Computed values

With r2SCAN, we obtain for the Br_Se defect (6-fold site) in rhombohedral scandium(III) selenide (space group R-3m) (substituted fraction x = 1/21) (remark: doubtful: it includes the strain energy of another functional's geometry) a substitution energy of 1.14 eV. Calculations on the La_Ca defect in monoclinic HfY2CaAs4 (space group P2/m) (substituted fraction x = 1/4) with r2SCAN yield a substitution energy of -0.72 eV. With r²SCAN+D3(BJ)-ATM, we obtain for the Mo_Sn defect in cadmium tin phosphide chalcopyrite (substituted fraction x = 1/8) a substitution energy of 0.97 eV. With PET-OMat-S (machine-learned potential), we obtain for the Sb_Si defect in HP-clinoenstatite magnesium metasilicate (substituted fraction x = 1/12) a substitution energy of 6.15 eV. Calculations on the Sn_Ga defect in hexagonal Ga2Mo2C (space group P6_3/mmc) (substituted fraction x = 1/16) with r²SCAN+D3(BJ)-ATM yield a substitution energy of 0.28 eV. With HSE06, we obtain for the Au_Pd defect in tetragonal Pd2Pt9Sb (space group P4/mmm) (substituted fraction x = 1/8) a substitution energy of 0.25 eV. Calculations on the Cd_Zn defect in triclinic In2ZnS2Se2 (space group P1) (substituted fraction x = 1/5) with PBEsol yield a substitution energy of 0.27 eV. Calculations on the Pb_Sc defect in rhombohedral GaSc3O6 (space group R-3) (substituted fraction x = 1/12) with PBEsol yield a substitution energy of 7.79 eV. Calculations on the Hf_Sc defect (site 2 of 5) in tetragonal ZrSc12Mg3 (space group P4/mmm) (substituted fraction x = 1/24) with HSE06 (remark: doubtful: it includes the strain energy of another functional's geometry) yield a substitution energy of 0.03 eV. Calculations on Ni substituting for Co in L12 TiCo3 (space group Pm-3m) (1 in 24) with SevenNet-l3i5 (machine-learned potential) yield a substitution energy of -0.21 eV. Calculations on the Cd_In defect in tetragonal InPd2Yb2 (space group P4/mbm) (substituted fraction x = 1/6) with PBEsol yield a substitution energy of 0.30 eV. Calculations on O substituting for N in Ca4N2ClI (space group R-3m) (1 in 8) with MACE-MPA-0 (machine-learned potential) yield a substitution energy of -3.18 eV. With vdW-DF2, we obtain for the As_S defect in tetragonal Zn4S2SeTe (space group P-4m2) (substituted fraction x = 1/8) (remark: doubtful: it includes the strain energy of another functional's geometry) a substitution energy of 2.05 eV. Calculations on Pb substituting for Li in LiCdPSe4 (space group I-4) (1 in 5) with r2SCAN yield a substitution energy of 3.13 eV. Calculations on the Fe_Ni defect (16-fold site) in cubic Ni5Ta (space group F-43m) (substituted fraction x = 1/20) with PET-OMat-S (machine-learned potential) yield a substitution energy of 0.30 eV. With r²SCAN+rVV10, we obtain for the Fe_Ga defect (site 5 of 5) in monoclinic Al2Ga5ScN8 (space group Cm) (substituted fraction x = 1/10) a substitution energy of 1.66 eV. With r2SCAN, we obtain for the Sc_Sn defect in chalcopyrite zinc tin arsenide (space group I-42d) (substituted fraction x = 1/10) (remark: doubtful: it includes the strain energy of another functional's geometry) a substitution energy of -1.00 eV. Calculations on Pt substituting for Ni in Ru3NiAl4 (space group I4/mmm) (1 in 4) with PET-OMat-S (machine-learned potential) yield a substitution energy of -0.98 eV. With r²SCAN+rVV10, we obtain for Cl substituting for O (site 1 of 4) in BaNb7O9 (space group P4/mmm) (1 in 18) a substitution energy of 3.31 eV. Calculations on the F_O defect (2-fold site) in monoclinic CuSO3 (space group C2/m) (substituted fraction x = 1/18) with r²SCAN+D3(BJ) (remark: doubtful) yield a substitution energy of -0.14 eV. Calculations on Cu substituting for Co in CoGaGe (space group P4/nmm) (1 in 8) with MACE-MPA-0 (machine-learned potential) yield a substitution energy of 0.84 eV. Calculations on the Bi_Te defect (next to 1 Cd and 5 Pb) in triclinic CdPb5Se3Te3 (space group P1) (substituted fraction x = 1/6) with r2SCAN yield a substitution energy of 1.76 eV. With SevenNet-l3i5 (machine-learned potential), we obtain for the Tl_Hg defect in tetragonal GaHg2AgTe4 (space group I-42m) (substituted fraction x = 1/8) a substitution energy of 0.09 eV. With PET-MAD-S 1.6 (machine-learned potential), we obtain for the Sb_Te defect (site 3 of 4) in orthorhombic Mo3TiTe8 (space group Pmm2) (substituted fraction x = 1/16) (remark: doubtful: it includes the strain energy of another functional's geometry) a substitution energy of 1.23 eV. Calculations on the Nb_Hf defect in a sheet of HfSHBr (substituted fraction x = 1/9) with r2SCAN yield a substitution energy of 2.94 eV. With optB88-vdW, we obtain for the Sn_Al defect in tetragonal AlGa4Rh (space group I4/mcm) (substituted fraction x = 1/4) (remark: doubtful: it includes the strain energy of another functional's geometry) a substitution energy of 1.12 eV. With r²SCAN-L, we obtain for the Y_Ir defect in tetragonal IrNb (space group P4/mmm) (substituted fraction x = 1/16) (remark: doubtful: it includes the strain energy of another functional's geometry) a substitution energy of 2.32 eV. With HSE06, we obtain for Pt substituting for Ir in Ir2S3 (space group Pbcn) (1 in 16) a substitution energy of 1.43 eV. Calculations on the Ga_Cd defect in trigonal ZnHg2CdS4 (space group P3m1) (substituted fraction x = 1/4) with vdW-DF3-opt2 (remark: doubtful: it includes the strain energy of another functional's geometry) yield a substitution energy of 0.29 eV. With r²SCAN+D3(BJ), we obtain for As substituting for Se in Cu2CdSnS2Se2 (space group Fmm2) (1 in 8) a substitution energy of 1.13 eV. Calculations on the Se_Cl defect in rhombohedral KClF6 (space group R-3) (substituted fraction x = 1/4) with HSE06 (remark: doubtful: it includes the strain energy of another functional's geometry) yield a substitution energy of -7.09 eV. Calculations on F substituting for Cl (site 1 of 2) in RbICl6 (space group C2/m) (1 in 24) with LDA (remark: doubtful: it includes the strain energy of another functional's geometry) yield a substitution energy of -1.30 eV.